First-principles data

In-Ga-O in the amorphous phase (In:Ga at. ratio 3:1), Ga atom (bonded to 5 O; 3.46 Å from the defect) at interstitial H (charge -1; as H on metal; nearest metals In at 1.8 Å, In at 2.0 Å, Ga at 3.3 Å, Ga at 3.4 Å and Ga at 3.5 Å) | LAK on r2SCAN geometries (remark: such values missed their lab check; a learned potential made the glass; usually not the lowest form at this charge; includes a lasting rearrangement of the glass; the sign means little, as η is near 1) | C_Q (e²qQ/h) of ⁷¹Ga -18.0 MHz
Ga2O3 in the amorphous state, Ga atom (bonded to 5 O; 3.48 Å from the defect) at an O vacancy (charge +2; the missing O was bonded to 3 Ga; nearest metals Ga at 2.2 Å, Ga at 2.4 Å, Ga at 2.7 Å, Ga at 3.4 Å and Ga at 3.5 Å) | DFT-r2SCAN (remark: such values missed their lab check; a learned potential made the glass) | C_Q (e²qQ/h) of ⁷¹Ga -10.1 MHz | electric-field-gradient (EFG) asymmetry η 0.81
amorphous In-Ga-Zn oxide (In:Ga:Zn = 1:1:4), Ga atom (bonded to 4 O; 3.67 Å from the defect) at an O vacancy (charge +2; the missing O was bonded to 2 In and 2 Zn; nearest metals Zn at 2.4 Å, In at 2.4 Å, In at 2.4 Å, Zn at 2.9 Å and Zn at 3.4 Å) | LAK on r2SCAN geometries (remark: such values missed their lab check; a learned potential made the glass) | C_Q (e²qQ/h) of ⁷¹Ga 14.9 MHz
amorphous InGaZnO4 with a low mass density of 5.24 g cm⁻³, Ga atom (neighbours O at 1.83, 1.85 and 1.93 Å; H at 1.57 Å; nearest metal Ga at 2.99 Å; 1.57 Å from the defect) at an O vacancy holding two H (charge 0; as two H on metals; the missing O was bonded to 2 Ga and 1 Zn; nearest metals Zn at 1.7 Å, Ga at 2.0 Å, Ga at 2.7 Å, Zn at 2.8 Å and Zn at 3.5 Å) | HSE06 on r2SCAN geometries (remark: such values missed their lab check; a learned potential made the glass; includes a lasting rearrangement of the glass; the sign means little, as η is near 1) | C_Q (e²qQ/h) of ⁷¹Ga 17.7 MHz | electric-field-gradient (EFG) asymmetry η 0.90
a-InGaZnO (In:Ga:Zn = 1:3:2), Ga atom (bonded to 4 O at 1.80 to 1.88 Å) (the lower in coupling of 2 such), defect-free, melt-quenched sample 5 | HSE06 on r2SCAN geometries (remark: such values missed their lab check; a learned potential made the glass) | C_Q (e²qQ/h) of ⁷¹Ga -18.0 MHz
a-InGaZnO (In:Ga:Zn = 1:4:1), Ga atom (bonded to 4 O; 2.77 Å from the defect) at interstitial H (charge +1; as a hydroxyl; nearest metals Ga at 2.4 Å, Ga at 2.6 Å, In at 2.6 Å, Ga at 2.8 Å and Ga at 2.9 Å) | HSE06 on r2SCAN geometries (remark: such values missed their lab check; a learned potential made the glass; includes a lasting rearrangement of the glass) | C_Q (e²qQ/h) of ⁷¹Ga -16.6 MHz
a-InGaZnO (In:Ga:Zn = 2:1:1), Ga atom (bonded to 5 O at 1.85 to 2.28 Å), defect-free, melt-quenched sample 4 | r2SCAN with semicore states (remark: such values missed their lab check; a learned potential made the glass) | C_Q (e²qQ/h) of ⁷¹Ga 25.7 MHz
Ga-Zn-O in the amorphous phase (Ga:Zn at. ratio 2:1), Ga atom (bonded to 4 O; 3.98 Å from the defect) at an O vacancy (charge 0; the missing O was bonded to 3 Ga; nearest metals Ga at 1.6 Å, Ga at 1.7 Å, Ga at 2.4 Å, Ga at 2.8 Å and Zn at 3.1 Å) | LAK on r2SCAN geometries (remark: such values missed their lab check; a learned potential made the glass; includes a lasting rearrangement of the glass) | C_Q (e²qQ/h) of ⁷¹Ga 22.3 MHz
a-InGaZnO (In:Ga:Zn = 1:1:2), Ga atom (bonded to 4 O; 3.17 Å from the defect) at an O vacancy holding one H (charge +1; as H on metal; the missing O was bonded to 2 Ga and 1 Zn; nearest metals Ga at 1.8 Å, Ga at 2.1 Å, Ga at 3.2 Å, Zn at 3.4 Å and Zn at 3.4 Å) | HSE06 on r2SCAN geometries (remark: such values missed their lab check; a learned potential made the glass; includes a lasting rearrangement of the glass) | C_Q (e²qQ/h) of ⁷¹Ga 14.3 MHz
a-InGaZnO (In:Ga:Zn = 3:1:2), Ga atom (bonded to 4 O at 1.83 to 1.89 Å) (the higher in coupling of 2 such), defect-free, melt-quenched sample 5 | HSE06 on r2SCAN geometries (remark: such values missed their lab check; a learned potential made the glass) | C_Q (e²qQ/h) of ⁷¹Ga 24.6 MHz
a-InGaZnO (In:Ga:Zn = 1:2:1), Ga atom (bonded to 4 O; 3.91 Å from the defect) at interstitial H (charge -1; as H on metal; nearest metals Zn at 1.6 Å, Ga at 1.8 Å, In at 3.1 Å, Ga at 3.2 Å and Ga at 3.2 Å) | HSE06 on r2SCAN geometries (remark: such values missed their lab check; a learned potential made the glass; usually not the lowest form at this charge) | C_Q (e²qQ/h) of ⁷¹Ga 16.4 MHz
In-Ga-O in the amorphous phase (In:Ga at. ratio 1:5), Ga atom (bonded to 4 O; 3.89 Å from the defect) at interstitial H (charge +1; as a hydroxyl; nearest metals Ga at 2.3 Å, Ga at 2.4 Å, Ga at 2.5 Å, Ga at 2.8 Å and Ga at 3.4 Å) | LAK on r2SCAN geometries (remark: such values missed their lab check; a learned potential made the glass; includes a lasting rearrangement of the glass) | C_Q (e²qQ/h) of ⁷¹Ga 10.4 MHz